Computed values

PBEsol ΔSCF on r2SCAN+rVV10 geometries gives a surface Ru atom (bonded to O and 9 Ru, and to Si of the adsorbate; 1.0 Å below the adsorbate-free surface's top heavy atom; one of 2 alike) beside intact adsorbed SiH3 on (2×2)-O/Ru(0001) (0.25 ML, hcp hollow) (adsorbate coverage of 0.99 per nm²) (remark: its lab check passed, but had no case like this; at best metastable, as a reacted form is lower) a core-level Ru 3d5/2 binding energy (from the Fermi level, calibrated to one measured line) of 279.94 eV and a core-level Ru 3d5/2 binding-energy shift (relative to the substrate's own line) of -0.05 eV.
r2SCAN ΔSCF on r2SCAN+rVV10 geometries gives a surface Ru atom (bonded to 6 Al and 4 Ru, and to Cl of the adsorbate; 0.1 Å above the adsorbate-free surface's top heavy atom; one of 4 alike) beside intact adsorbed ZrCl4 on bare, unpassivated (110) RuAl (adsorbate coverage of 1.00 per nm²) (remark: its lab check passed, but had no case like this; its calibration, in a metal, may not carry over) a core-level Ru 3d5/2 binding energy (from the Fermi level, calibrated to one measured line) of 278.59 eV.